Simulation summary

r2SCAN meta-GGA run on TaMo3 in P4/nmm, (001)-oriented surface, thickness t = 12.7 Å finished: average DOS within approximately ±0.2 eV of the Fermi level = 1.272 states/eV per atom
DFT (PBEsol) run on YPd2Ga in Pnma, (100)-oriented surface, thickness t = 10.9 Å finished: average DOS within approximately ±0.2 eV of the Fermi level = 0.620 states/eV per atom
HSE06 hybrid DFT run on WMoCr, film with its surfaces parallel to the (100) planes, roughly 9 angstroms thick, using the ordered phase's crystallographic axes, outermost chromium atoms replaced by vanadium finished: average DOS within approximately ±0.2 eV of the Fermi level = 0.689 states/eV per atom
HSE12 run on Fe5Pt2Pd2Ni in P4mm, (110)-oriented surface, thickness t = 3.7 Å finished: average DOS within approximately ±0.2 eV of the Fermi level = 0.222 states/eV per atom, spin polarisation near the Fermi level = -12.02 %, highest spin moment of any atom = 3.595 Bohr magnetons